Calculated properties

When herzenbergite (SnS) (-2% biaxial strain parallel to (100)) is calculated with DFT-r2SCAN, the energy relative to the unstrained cell is 5.112 meV/atom and the mean in-plane stress, positive in tension is -1.676 GPa.
When WSSe (P-3m1) (-2.4% biaxial strain in the (0001) plane) is calculated with GFN1-xTB (tight binding) (remark: doubtful: it relaxed to a cell whose proportions differ from the given one's by over 8%), the energy relative to the unstrained cell is 14.92 meV/atom and the mean in-plane stress, positive in tension is -5.795 GPa.